Computed values

Al₆C₃TeS₂ [C2] by vdW-DF2 (remark: doubtful: it includes the strain energy of another functional's geometry) -> Al₂CS–Al₂CTe mixing energy (P4̄m2 endmembers as reference) 34.74 meV per atom